At the DFT (PBEsol) level, rhombohedral In3Al4P7 in R3m (+1.2% uniaxial strain along [1-100]) shows a calculated smallest direct gap of 1.585 eV.